{"compound": "LuAu2", "space_group": "I4/mmm, tetragonal", "method": "r2SCAN meta-GGA", "mean density of states in a window of roughly ±0.2 eV centred on EF [states/eV per atom]": 0.304, "⟨vF⟩ [10⁵ m/s]": 7.376}
{"compound": "wurtzite AlN", "space_group": "P63mc", "system": "+1% biaxial strain in the (0001) plane", "method": "MEAM (force field)", "ΔE vs. the undeformed cell [meV per atom]": 2.253, "average of the two in-plane principal stresses (tension taken as positive) [GPa]": 3.378}